DFT results

LAK on r2SCAN geometries gives an In atom (bonded to 5 O; to 6 O without the defect; 2.54 Å from the defect) at an O vacancy (charge +2; the missing O was bonded to 3 In and 1 Ga; nearest metals In at 2.1 Å, Ga at 2.3 Å, In at 2.5 Å, In at 3.0 Å and Ga at 3.3 Å) in amorphous InGaZnO4 (remark: such values missed their lab check, which had only other elements; a learned potential made the glass; includes a lasting rearrangement of the glass) a quadrupole coupling C_Q of ¹¹⁵In of -199 MHz.